DFT results

O diffusion in the Ir bulk by rev-vdW-DF2 (remark: the same calculation in r2SCAN missed its lab check) → migration energy of the O interstitial 2.28 eV